- free-standing (001)-cut slab of Pbca TiO2 (brookite) containing 6 layers of metal atoms, indices for (a, b, c) = (9.2, 5.4, 5.1) Å, substitutional NH on O sites, 2 per 50 Å² on each side: r2SCAN+rVV10 (remark: not checked against measurements) in-plane surface stress τ in the direction of the 5.44 Å cell vector (positive in tension) 1.83 N/m, surface stress perpendicular to the 5.44 Å cell edge (tensile positive) -0.49 N/m, surface shear stress magnitude along the 5.44 Å cell vector 0.37 N/m